First-principles data

Y4SbAsTe2 in P2/m | r2SCAN+rVV10 | Fermi-level density of states g(E_F) in the presence of SOC: 0.40 per eV per atom